At the PBEsol level, a neutral germanium monovacancy (VGe) (next to 1 Ge and 3 Sn) in Sn$_{3}$Ge$_{2}$Si (P3m1, trigonal) (24-site supercell) shows a mean outward shift of the defect site's first shell of neighbours of -0.452 Å and a largest shift of a host atom of 0.506 Å.
According to rev-vdW-DF2, Ta$_{3}$Mo$_{3}$Al$_{2}$C$_{4}$ (P3m1, trigonal) has a density of states within about 0.4 eV of the Fermi level of 0.424 states/eV per atom.
At the PBE level, the (11-20) surface of ZnGeN2 (P3m1) (6.4 Å film) shows a surface energy of 1.05 J/m².
According to PBE, tin substituting for niobium (SnNb) in potassium hexafluoroniobate (KNbF$_{6}$) (P4$_{2}$/mcm, tetragonal) (1 out of 4) has a net spin moment of the cell of 1 μB and a largest spin moment on one atom of 0.144 μB.
At the PBE level, TaW$_{3}$Ag(010) surface (Cm, monoclinic) (slab thickness = 4.6 Å) shows a work function of 4.59 eV.
At the revPBE level, ZrSn2GeO8 (I-4) shows an electron effective mass of 0.26 electron masses.
At the LDA level, a 2D sheet of germanane (germanium monohydride) (P$\bar{3}$m1, trigonal) (3 monolayers) shows an electron affinity of 3.98 eV.
According to HSE06@PBE, Hf$_{2}$ZrS$_{6}$ (R$\bar{3}$, rhombohedral) has a calculated widest gap near the Fermi level of 1.728 eV and a calculated gap between filled and empty levels of 1.728 eV.
At the PBE level, YSc$_{2}$N$_{3}$(001) surface (Cmcm, orthorhombic) (slab thickness = 7.0 Å) shows an ionization energy of 3.32 eV.
According to mBJ, Cd substituting for Ga in In2GaP2As (Imm2) (1 in 5) has a calculated widest gap near the Fermi level of 1.425 eV and a calculated gap between filled and empty levels of 0.000 eV.
According to LAK, Sc9Al9S2N16 (P31m) (far pair) (remark: doubtful: it includes the strain energy of another functional's geometry) has an interaction energy of the pair (negative for attraction) of -0.105 eV.
According to HSE03, a neutral gallium monovacancy (VGa) in a sheet of InGaSe$_{2}$ (48-site supercell) (remark: doubtful) has a net spin moment of the cell of 1 μB.
At the PBEsol level, the (10$\bar{1}$1) facet of dibarium nitride (Ba$_{2}$N) (R$\bar{3}$m, rhombohedral) (slab thickness = 6.7 Å) shows a density of states within about 0.2 eV of the Fermi level of 0.522 states/eV per atom.
According to LDA, neutral hydrogen in an interstitial position (H$_\text{i}$) in MgCdZnS$_{3}$ (P3m1, trigonal) (vs. pure elements, 24 atoms/cell) (remark: doubtful: it includes the strain energy of another functional's geometry) has a formation energy of 1.61 eV.
According to r2SCAN, rammelsbergite (NiAs2) (Pnnm) has a density of states within about 0.4 eV of the Fermi level of 0.301 states/eV per atom.
At the revPBE level, the (10-10) surface of lonsdaleite (C) (P63/mmc) (13.1 Å film, hydrogen-capped) shows an ionization energy of 2.81 eV.
At the PBE level, mercury substituting for aluminum (HgAl) in zinc-blende aluminum phosphide (F$\bar{4}$3m, cubic) (1 out of 27) shows a substitution energy of 2.62 eV.
According to PBEsol, the (010) surface of MnP-type ZrTe (Pnma) (5.6 Å film) has a work function of 3.80 eV.
According to PBEsol, Mo$_{3}$Sn(0001) surface (P6$_{3}$/mmc, hexagonal) (slab thickness = 7.0 Å) has a work function of 4.60 eV.
At the PBE level, the (100) surface of Si5C (Imm2) (5.3 Å film) shows a work function of 5.11 eV.
According to PBE0@PBE, a neutral In vacancy in InGaAl2N4 (P-42m) (32 atoms per supercell) (remark: doubtful) has a calculated widest gap near the Fermi level of 1.640 eV and a calculated gap between filled and empty levels of 1.640 eV.
According to PBEsol, SiGe$_{2}$N$_{4}$(010) surface (P2$_{1}$/m, monoclinic) (slab thickness = 6.0 Å) has an ionization energy of 6.25 eV.
According to r2SCAN+rVV10, a sheet of Sb2STe2 (R3m) (1 layer) (remark: doubtful) has an electron affinity of 4.00 eV.
According to SevenNet-l3i5 (machine-learned potential), oxygen substituting for nitrogen (ON) in cubic spinel germanium nitride (1 out of 16) has a substitution energy of -1.57 eV.
At the PBEsol level, neutral hydrogen in an interstitial position (H$_\text{i}$) in α-sodium cobalt oxide (28-site supercell) shows a net spin moment of the cell of 1 μB and a largest spin moment on one atom of 0.817 μB.
According to rVV10, a sheet of WMoO6 (Amm2) (1 layer) has a cleavage energy of 0.44 J/m².
At the PBEsol level, C substituting for N (next to 1 Nb and 1 Ta) in Ta3NbN4O4 (Cm) (25% C) shows a net spin moment of the cell of 1 μB and a largest spin moment on one atom of 0.322 μB.
According to MACE-MPA-0 (machine-learned potential), a neutral O interstitial in ferroelectric LiTaO3 (R3c) (40-atom cell, from the pure elements) has a formation energy of 1.81 eV.
According to PBE, the (110) facet of hafnium silicate (HfSiO$_{4}$) (F$\bar{4}$3m, cubic) (slab thickness = 11.7 Å) has a surface energy of 1.54 J/m².
According to PBEsol, GaAl$_{4}$(001) surface (C2/m, monoclinic) (slab thickness = 6.1 Å) has a mean distance to the nearest neighbour of 2.789 Å, a distance between the film's outermost nuclei of 4.747 Å and a shortest distance between two atoms of 2.788 Å.
At the PBE level, 2H-silver(0001) surface (slab thickness = 12.0 Å) shows a surface energy of 0.75 J/m². In the lab, Ag (Fm-3m) shows a mean surface energy of 1.14 J/m² (crystal-vapour).
At the PBE level, the (010) facet of diruthenium phosphide (Ru$_{2}$P) (Pnma, orthorhombic) (slab thickness = 7.7 Å) (remark: doubtful: it includes the strain energy of another functional's geometry) shows a surface energy of 2.01 J/m².